DFT results

compound  space group  case  method  remark  formation energy [eV]
Ge3Si3N8  Imm2, #44  neutral missing nitrogen atom (v(N)) (site 2 of 4), relative to the pure elements, supercell of 28 atoms  r2SCAN  -  3.55
GaAl7As8  C2/m, #12  neutral aluminum self-interstitial (Al(i)), relative to the pure elements, supercell of 32 atoms  PBE  doubtful: it includes the strain energy of another functional's geometry  1.33
willemite-II silicon nitride  -  neutral missing silicon atom (v(Si)), 28-atom simulation cell, Si-rich chemical potentials  MS2  doubtful: it includes the strain energy of another functional's geometry  9.71
SnSi2Ge3  P3m1, #156  neutral silicon on the germanium site (Si(Ge)) (site 4 of 6), relative to the pure elements, supercell of 48 atoms  PET-OMat-S (machine-learned potential)  -  0.08
Ga6P2AsSb3  P3m1, #156  neutral gallium on the phosphorus site (Ga(P)) (site 1 of 2), relative to the pure elements, supercell of 36 atoms  PET-OMat-S (machine-learned potential)  -  1.65
ScBi2SbTe6  Cm, #8  neutral missing tellurium atom (v(Te)) (site 2 of 6), relative to the pure elements, supercell of 30 atoms  SevenNet-0 (machine-learned potential)  doubtful: it includes the strain energy of another functional's geometry  0.98
NaBi3  P6_3/mmc, #194  neutral missing sodium atom (v(Na)), 24-atom simulation cell, Bi-rich chemical potentials  PBEsol  -  0.37
TaMoS4  P-6m2, #187  neutral missing sulfur atom (v(S)) (next to 3 Ta), relative to the pure elements, supercell of 24 atoms  PBE+D3(BJ)  -  3.15
CaF2-type cobalt disilicide  -  neutral boron in an interstitial position (B(i)), relative to the pure elements, supercell of 48 atoms  PBEsol  -  1.27
Y2Ru3Ni  R-3m, #166  neutral missing nickel atom (v(Ni)), relative to the pure elements, supercell of 24 atoms  PBEsol  -  2.27
defect chalcopyrite cadmium gallium selenide  -  neutral gallium on the cadmium site (Ga(Cd)), referenced to the elemental phases, 35 atoms per supercell, biaxial ε_∥ = +3% in (001)  PBEsol  -  0.97
K5RbS6  Amm2, #38  neutral oxygen in an interstitial position (O(i)), relative to the pure elements, supercell of 36 atoms  PBE+D3  doubtful: it includes the strain energy of another functional's geometry  -1.44
Zn6S2Se3Te  Pm, #6  neutral missing sulfur atom (v(S)) (site 2 of 2), relative to the pure elements, supercell of 24 atoms  PET-OMat-S (machine-learned potential)  -  3.45
MgZn2O3  P3m1, #156  neutral missing oxygen atom (v(O)) (site 6 of 6), relative to the pure elements, supercell of 36 atoms  PBEsol  -  3.83
Mg2CdZn2O5  Cm  neutral Zn vacancy (site 1 of 2), 30-atom cell, from the pure elements  r2SCAN  -  6.42
Ge4SSe2Te  R3m, #160  neutral selenium on the germanium site (Se(Ge)) (site 2 of 4), relative to the pure elements, supercell of 32 atoms  PET-OMAD-S (machine-learned potential)  -  1.02